Simulation summary

[HSE06 on r2SCAN geometries] amorphous indium gallium zinc oxide with an atomic ratio of In:Ga:Zn = 2:3:1, O atom (bonded to 2 Ga and 1 Zn at 1.80 to 1.97 Å), pristine structure from quench run 6 (remark: such values missed their lab check; a learned potential made the glass): oxygen-17 quadrupolar coupling C_Q = 5.68 MHz
[r2SCAN meta-GGA] amorphous indium gallium zinc oxide with an atomic ratio of In:Ga:Zn = 3:1:1, O atom (bonded to 3 In; 3.66 Å from the defect) at an O vacancy holding one H (charge +1; as H on metal; the missing O was bonded to 3 In and 1 Zn; nearest metals In at 2.1 Å, In at 2.2 Å, Zn at 2.2 Å, In at 2.4 Å and Ga at 2.9 Å) (remark: such values missed their lab check; a learned potential made the glass): oxygen-17 quadrupolar coupling C_Q = 3.54 MHz, EFG asymmetry parameter η = 0.60
[LAK on r2SCAN geometries] Ga-Zn-O in the amorphous phase (Ga:Zn at. ratio 5:1), O atom (of a hydroxyl; neighbours Ga at 1.90 Å (which has 4 O), Ga at 2.01 Å (5 O); H at 1.001 Å; 1.0 Å from the defect) at interstitial H (charge -1; as a hydroxyl; nearest metals Ga at 2.3 Å, Ga at 2.4 Å, Ga at 2.6 Å, Zn at 2.7 Å and Ga at 3.1 Å) (remark: such values missed their lab check; a learned potential made the glass; metals trap two of the electrons): oxygen-17 quadrupolar coupling C_Q = 5.89 MHz, EFG asymmetry parameter η = 0.54
[HSE06 on r2SCAN geometries] In-Zn-O in the amorphous phase (In:Zn at. ratio 1:2), O atom (bonded to 2 In and 2 Zn; to 1 In and 3 Zn without the defect; 2.56 Å from the defect) at interstitial H (charge +1; as a hydroxyl; nearest metals Zn at 2.3 Å, Zn at 2.4 Å, Zn at 2.5 Å, In at 2.6 Å and Zn at 2.7 Å) (remark: such values missed their lab check; a learned potential made the glass; includes a lasting rearrangement of the glass; the sign means little, as η is near 1): oxygen-17 quadrupolar coupling C_Q = 1.06 MHz
[LAK on r2SCAN geometries] amorphous In-Ga-Zn oxide (In:Ga:Zn = 2:1:3), O atom (bonded to 2 In, 1 Ga and 1 Zn; 2.62 Å from the defect) at interstitial H (charge -1; as a hydroxyl; nearest metals Zn at 2.6 Å, Zn at 2.6 Å, In at 2.6 Å, In at 2.8 Å and In at 2.8 Å) (remark: such values missed their lab check; a learned potential made the glass; it may ionize in a larger cell; metals trap two of the electrons, and in HSE06 such forms are almost never as stable as charge +1; includes a lasting rearrangement of the glass): oxygen-17 quadrupolar coupling C_Q = -3.31 MHz
[r2SCAN meta-GGA] amorphous In-Ga oxide (In:Ga = 2:1), O atom (bonded to 3 In and 1 Ga at 1.89 to 2.44 Å), defect-free, quenched sample 6 (remark: such values missed their lab check; a learned potential made the glass): oxygen-17 quadrupolar coupling C_Q = -2.75 MHz, EFG asymmetry parameter η = 0.88
[HSE06 on r2SCAN geometries] amorphous Ga2O3, O atom (bonded to 3 Ga at 1.86 to 1.92 Å) (the higher in coupling of 2 such), defect-free, quenched sample 6 (remark: such values missed their lab check; a learned potential made the glass): oxygen-17 quadrupolar coupling C_Q = 6.15 MHz
[HSE06 on r2SCAN geometries] Ga-Zn-O in the amorphous phase (Ga:Zn at. ratio 1:5), O atom (bonded to 1 Ga and 2 Zn; 2.70 Å from the defect) at an O vacancy with one H 2.3 Å away (charge -1; as H on metal; the missing O was bonded to 1 Ga and 3 Zn; the metals nearest to the vacant site are Zn at 1.3 Å, Ga at 1.5 Å, Zn at 2.0 Å, Zn at 2.4 Å and Zn at 3.5 Å) (remark: such values missed their lab check; a learned potential made the glass; metals trap two of the electrons, and in HSE06 such forms are almost never as stable as charge +1): oxygen-17 quadrupolar coupling C_Q = 5.20 MHz
[LAK on r2SCAN geometries] Ga-Zn-O in the amorphous phase (Ga:Zn at. ratio 1:1), O atom (bonded to 1 Ga and 3 Zn; 3.50 Å from the defect) at an O vacancy holding one H (charge +1; as H on metal; the missing O was bonded to 1 Ga and 2 Zn; nearest metals Zn at 2.0 Å, Ga at 2.1 Å, Zn at 2.3 Å, Ga at 2.9 Å and Ga at 3.2 Å) (remark: such values missed their lab check; a learned potential made the glass): oxygen-17 quadrupolar coupling C_Q = -2.01 MHz
[HSE06 on r2SCAN geometries] amorphous indium gallium zinc oxide with an atomic ratio of In:Ga:Zn = 1:4:1, O atom (bonded to 3 Ga at 1.84 to 1.91 Å) (the highest in coupling of 3 such), pristine structure from quench run 4 (remark: such values missed their lab check; a learned potential made the glass): oxygen-17 quadrupolar coupling C_Q = 6.66 MHz
[HSE06 on r2SCAN geometries] amorphous In-Ga-Zn oxide (In:Ga:Zn = 1:3:2), O atom (bonded to 1 Ga and 2 Zn; 3.16 Å from the defect) at an O vacancy (charge 0; the missing O was bonded to 1 In, 1 Ga and 2 Zn; nearest metals In at 1.5 Å, Zn at 1.8 Å, Ga at 2.0 Å, Zn at 2.5 Å and Ga at 3.6 Å) (remark: such values missed their lab check; a learned potential made the glass): oxygen-17 quadrupolar coupling C_Q = 4.06 MHz
[HSE06 on r2SCAN geometries] Ga-Zn-O in the amorphous phase (Ga:Zn at. ratio 2:1), O atom (bonded to 2 Ga and 1 Zn; 3.61 Å from the defect) at an O vacancy (charge 0; the missing O was bonded to 2 Ga and 1 Zn; nearest metals Ga at 1.4 Å, Ga at 1.7 Å, Zn at 2.3 Å, Ga at 3.1 Å and Ga at 3.1 Å) (remark: such values missed their lab check; a learned potential made the glass): oxygen-17 quadrupolar coupling C_Q = 5.83 MHz
[r2SCAN meta-GGA] In-Ga-O in the amorphous phase (In:Ga at. ratio 1:2), O atom (bonded to 3 Ga at 1.87 to 2.02 Å), pristine structure from quench run 6 (remark: such values missed their lab check; a learned potential made the glass): oxygen-17 quadrupolar coupling C_Q = 5.34 MHz, EFG asymmetry parameter η = 0.44
[r2SCAN meta-GGA] amorphous indium gallium zinc oxide with an atomic ratio of In:Ga:Zn = 3:2:1, O atom (bonded to 2 In and 1 Zn; 3.62 Å from the defect) at interstitial H (charge -1; as H on metal; nearest metals In at 1.8 Å, In at 2.2 Å, Ga at 3.0 Å, Zn at 3.6 Å and In at 3.7 Å) (remark: such values missed their lab check; a learned potential made the glass; usually not the lowest form at this charge; includes a lasting rearrangement of the glass): oxygen-17 quadrupolar coupling C_Q = 3.87 MHz, EFG asymmetry parameter η = 0.62
[HSE06 on r2SCAN geometries] In-Zn-O in the amorphous phase (In:Zn at. ratio 5:1), O atom (bonded to 3 In; 2.99 Å from the defect) at interstitial H (charge -1; as a hydroxyl; nearest metals In at 2.7 Å, In at 2.7 Å, In at 2.9 Å, In at 3.3 Å and In at 3.3 Å) (remark: such values missed their lab check; a learned potential made the glass; metals trap two of the electrons, and in HSE06 such forms are almost never as stable as charge +1; includes a lasting rearrangement of the glass): oxygen-17 quadrupolar coupling C_Q = 3.73 MHz
[HSE06 on r2SCAN geometries] amorphous In-Ga oxide (In:Ga = 1:5), O atom (bonded to 1 In and 2 Ga at 1.82 to 2.14 Å) (the lower in coupling of 2 such), defect-free, quenched sample 6 (remark: such values missed their lab check; a learned potential made the glass): oxygen-17 quadrupolar coupling C_Q = 5.45 MHz
[LAK on r2SCAN geometries] In-Zn-O in the amorphous phase (In:Zn at. ratio 1:1), O atom (bonded to 4 In; 3.98 Å from the defect) at an O vacancy holding two H (charge +2; as one H on metal and a hydroxyl; the missing O was bonded to 2 In and 2 Zn; nearest metals Zn at 1.9 Å, In at 2.1 Å, Zn at 2.6 Å, In at 3.0 Å and In at 3.6 Å) (remark: such values missed their lab check; a learned potential made the glass; the sign means little, as η is near 1): oxygen-17 quadrupolar coupling C_Q = 1.28 MHz
[HSE06 on r2SCAN geometries] amorphous InGaZnO4 (cooled at 3 K/ps), O atom (bonded to 1 In, 1 Ga and 1 Zn; to 2 In, 1 Ga and 1 Zn without the defect; 2.78 Å from the defect) at an O vacancy holding one H (charge +1; as H on metal; the missing O was bonded to 1 In, 1 Ga and 1 Zn; nearest metals Zn at 1.8 Å, In at 2.0 Å, Ga at 2.5 Å, Ga at 3.3 Å and In at 3.7 Å) (remark: such values missed their lab check; a learned potential made the glass): oxygen-17 quadrupolar coupling C_Q = 4.78 MHz
[LAK on r2SCAN geometries] In-Zn-O in the amorphous phase (In:Zn at. ratio 2:1), O atom (bonded to 2 In and 2 Zn; 2.55 Å from the defect) at an O vacancy (charge 0; the missing O was bonded to 4 In; nearest metals In at 1.4 Å, In at 2.0 Å, In at 2.4 Å, In at 2.8 Å and Zn at 3.7 Å) (remark: such values missed their lab check; a learned potential made the glass): oxygen-17 quadrupolar coupling C_Q = 2.64 MHz
[HSE06 on r2SCAN geometries] In-Ga-O in the amorphous phase (In:Ga at. ratio 1:1), O atom (bonded to 3 In at 2.06 to 2.12 Å), pristine structure from quench run 5 (remark: such values missed their lab check; a learned potential made the glass): oxygen-17 quadrupolar coupling C_Q = 5.76 MHz